Simulation summary

Q: What does r2SCAN give for the (110) surface of BiInO3 (C2/c) (ending in half a plane of In over O, from the bulk band edges)?
A: The electron affinity (EA) is 2.55 eV.

Q: What does r2SCAN give for the (001) surface of La4Cu6MnS10 (lanthanum copper manganese sulfide) (P-1) (top layer half a plane of S, then Cu)?
A: The surface energy γ is 0.67 J m-2.